{"compound": "Mg3PtGa3Ge2", "space_group": "P-62m, hexagonal", "method": "LDA", "formation energy [eV/atom]": -0.40}
{"compound": "Mg7InSn2", "space_group": "I4/mmm, tetragonal", "system": "bismuth at the tin position (Bi_{Sn}), dopant: Bi, 10%", "method": "PBEsol", "density of states N(E) averaged over approximately EF ± 0.4 eV [states/eV per atom]": 0.290}